When the reaction HfCp(NH)Cl2* → HfCpNCl2* + H* on Hf/N-terminated HfN(100) is calculated with optB88-vdW//rev-vdW-DF2 (remark: this method puts whole depositions too far uphill), the reaction energy with each species adsorbed separately is 0.35 eV.
We ran HSE06 ΔSCF on r2SCAN+rVV10 geometries on a Cl atom (in ClH2Si; bonded to Si) of reacted SiH2Cl2 (split into ClH2Si (on N) and Cl (on Si)) on bare β-Si3N4(10-10) (coverage 0.76 per nm²) (remark: its lab check passed, but had no case like this; other products may be lower) and found that its Cl 2p3/2 binding energy (referenced to the vacuum level of the adsorbate-free surface, calibrated to one measured line) is 205.41 eV.